Relaxed structures from a DFT study of the aqueous cleavage of the Mo-N bond of MoO2(OH)-NHMoO2OH (a cluster model of the oxidised surface of a nitride of Mo) by H3PO4; 3 further explicit waters

They can include metastable forms and fragments. Learned potentials proposed many of the starting structures.

The reactants' complex (12 H, 2 Mo, 1 N, 13 O and 1 P atoms, singlet), relaxed in B3LYP-D4 in a continuum of water:
29
pbc="F F F"
O 1.039 -2.266 1.159
Mo -0.677 -2.528 1.241
O -1.459 -1.256 2.108
O -1.015 -4.038 1.983
N -1.469 -2.526 -0.704
Mo -1.977 -0.588 -1.541
O -3.499 -0.744 -0.798
O -2.219 -0.834 -3.196
O 0.233 -0.642 -1.605
O 2.427 -0.185 1.824
P 2.178 1.171 1.079
O 1.15 2.032 1.854
O 1.86 0.97 -0.369
O 3.497 2.005 1.33
O 0.391 2.584 -1.991
O -1.627 1.206 -1.161
O -1.266 1.448 1.594
H -1.458 1.454 0.629
H -0.808 -3.026 -1.314
H 0.737 -1.449 -1.793
H 1.871 -0.981 1.533
H -2.331 -3.087 -0.697
H 0.827 -0.043 -1.057
H 0.316 3.504 -1.694
H 1.052 2.163 -1.39
H -0.857 1.752 -1.553
H 4.305 1.622 0.946
H 0.129 1.783 1.737
H -1.351 0.499 1.846

The products' complex (12 H, 2 Mo, 1 N, 13 O and 1 P atoms, singlet), relaxed in B3LYP-D4 in a continuum of water:
29
pbc="F F F"
O -1.153 -2.395 0.748
Mo -1.166 -2.696 -0.957
O -2.059 -1.49 -1.818
O -1.834 -4.239 -1.27
N 0.845 -2.7 -1.658
Mo 1.911 0.515 0.328
O 2.393 -1.143 0.189
O 2.074 1.03 1.975
O 2.925 1.499 -0.674
O -0.721 3.05 -0.646
P -1.176 1.586 -0.393
O -2.057 1.502 0.809
O -1.877 1.128 -1.724
O 0.082 0.667 -0.261
O -1.736 -0.463 2.394
O 1.369 3.376 -2.078
O 0.337 -0.058 3.808
H 0.18 0.585 4.517
H 1.23 -3.651 -1.709
H 1.253 3.072 -2.992
H 0.091 3.185 -1.268
H 1.457 -2.144 -1.024
H 0.917 -2.29 -2.598
H -1.878 0.352 1.784
H -0.902 -0.285 2.982
H -1.517 -1.234 1.78
H 2.01 2.749 -1.675
H 1.011 0.356 3.217
H -2.011 0.134 -1.785

An intermediate (12 H, 2 Mo, 1 N, 13 O and 1 P atoms, singlet), relaxed in B3LYP-D4 in a continuum of water:
29
pbc="F F F"
O -3.471 2.668 2.098
Mo -2.07 1.78 1.669
O -0.844 2.044 2.876
O -2.498 0.099 1.519
N -1.446 2.488 -0.179
Mo -0.512 0.925 -1.475
O 0.121 2.088 -2.536
O -2.082 0.508 -1.969
O 0.386 -0.684 -1.934
O 1.511 0.912 2.548
P 1.442 0.092 1.209
O 1.205 -1.373 1.417
O 2.849 0.382 0.578
O 0.33 0.759 0.366
O 3.096 -0.883 -1.728
O -1.258 -2.763 -1.271
O -1.202 -2.137 1.202
H -1.283 -2.424 0.214
H -0.73 3.207 -0.017
H 1.374 -0.775 -1.895
H 0.639 1.357 2.779
H -2.212 2.948 -0.685
H 3.029 -0.114 -0.277
H 3.599 -0.416 -2.416
H 3.459 -1.783 -1.702
H -0.877 -3.64 -1.434
H -0.598 -2.113 -1.616
H -1.74 -1.288 1.329
H -0.213 -1.862 1.329

An intermediate (12 H, 2 Mo, 1 N, 13 O and 1 P atoms, singlet), relaxed in B3LYP-D4 in a continuum of water:
29
pbc="F F F"
O -3.009 0.25 2.989
Mo -1.603 0.01 2.039
O -0.331 0.969 2.769
O -1.243 -1.682 2.078
N -2.295 0.618 0.155
Mo -0.901 0.799 -1.526
O -0.536 2.417 -1.12
O -2.144 0.893 -2.679
O 0.565 0.264 -2.613
O 2.022 0.377 1.931
P 1.766 -0.154 0.486
O 2.217 -1.635 0.379
O 2.704 0.605 -0.49
O 0.295 0.011 0.158
O 2.167 3.071 -0.66
O -1.413 -1.464 -1.46
O 0.101 -3.051 0.201
H 0.094 -4.021 0.227
H -2.77 1.524 0.259
H 1.475 0.343 -2.274
H 1.152 0.65 2.393
H -3.03 -0.045 -0.12
H 2.55 1.636 -0.528
H 1.191 3.024 -0.754
H 2.326 3.563 0.162
H -1.553 -1.856 -2.337
H -0.824 -2.083 -0.964
H 1.437 -2.301 0.31
H -0.408 -2.731 0.988

An intermediate (12 H, 2 Mo, 1 N, 13 O and 1 P atoms, singlet), relaxed in B3LYP-D4 in a continuum of water:
29
pbc="F F F"
O 0.488 -2.887 1.418
Mo -1.206 -2.602 1.137
O -1.887 -1.553 2.334
O -2.043 -4.098 1.156
N -1.481 -1.78 -0.761
Mo -1.302 0.342 -1.328
O -2.314 0.852 -0.068
O -2.31 0.17 -2.673
O 0.381 -0.692 -2.447
O 2.187 -0.939 1.709
P 1.929 -0.009 0.475
O 0.357 0.226 0.396
O 2.399 -0.556 -0.827
O 2.584 1.329 0.92
O 1.527 3.324 -0.25
O -0.321 1.943 -1.736
O -0.645 0.838 2.584
H -1.196 0.024 2.687
H -0.883 -2.304 -1.413
H 0.566 -0.277 -3.305
H 1.604 -1.763 1.686
H -2.445 -2.021 -1.031
H 1.244 -0.683 -1.93
H 0.796 2.89 -0.756
H 1.091 3.919 0.38
H 0.036 2.018 -2.638
H 2.197 2.174 0.461
H -0.078 0.544 1.319
H -1.275 1.572 2.502

The products' complex (12 H, 2 Mo, 1 N, 13 O and 1 P atoms, singlet), relaxed in B3LYP-D4 in a continuum of water:
29
pbc="F F F"
O -3.401 1.059 1.407
Mo -2.764 0.563 -0.31
O -3.163 1.933 -1.228
O -3.811 -0.659 -0.852
N -1.216 -0.044 -1.759
Mo 2.552 1.17 -0.994
O 3.108 1.739 0.54
O 1.035 1.953 -1.368
O 3.711 1.561 -2.202
O 2.564 -3.212 -0.45
P 1.699 -1.937 -0.11
O 0.28 -2.218 -0.468
O 1.946 -1.652 1.4
O 2.3 -0.755 -0.933
O 1.094 0.585 2.236
O -0.859 1.65 0.47
O -1.62 -1.009 0.926
H -2.216 -1.653 1.34
H -0.694 -0.891 -1.487
H -0.155 1.889 -0.195
H 3.518 -3.14 -0.268
H -0.516 0.689 -1.93
H -1.676 -0.239 -2.653
H 1.808 1.16 1.892
H 0.31 0.847 1.705
H -3.382 0.425 2.145
H -1.108 2.479 0.91
H -0.907 -1.541 0.477
H 1.564 -0.753 1.761

The reactants' complex (12 H, 2 Mo, 1 N, 13 O and 1 P atoms, singlet), relaxed in B3LYP-D4 in a continuum of water:
29
pbc="F F F"
O 1.814 -1.586 0.846
Mo 0.237 -1.512 1.569
O 0.102 0.113 2.22
O 0.231 -2.71 2.798
N -0.796 -1.913 -0.232
Mo -1.951 -0.47 -1.459
O -3.248 -0.584 -0.356
O -2.252 -1.638 -2.65
O -1.135 1.186 -0.089
O 3.247 0.391 -0.01
P 2.41 1.713 0.071
O 1.892 1.889 1.539
O 1.333 1.807 -0.957
O 3.444 2.875 -0.15
O 0.217 -0.305 -2.195
O -2.264 1.087 -2.511
O -2.207 -1.568 2.084
H -2.367 -1.151 2.946
H -0.115 -2.32 -0.881
H -0.275 1.573 -0.391
H 2.735 -0.432 0.289
H -1.483 -2.653 -0.041
H -0.981 0.964 0.852
H 0.742 0.445 -1.811
H 0.256 -0.195 -3.159
H -2.223 1.951 -2.065
H 4.207 2.9 0.455
H 1.194 1.219 1.841
H -2.763 -1.077 1.448
